monoclinic Ag<sub>4</sub>C<sub>2</sub>SO<sub>5</sub> in Pm; HSEsol (remark: doubtful: the cell and its end members may not have kept one structure); energy of mixing ΔE<sub>mix</sub> (reference states: Ag<sub>2</sub>CO<sub>3</sub> and Ag<sub>2</sub>CS<sub>3</sub>, both in space group P21/m) -1.213 meV per atom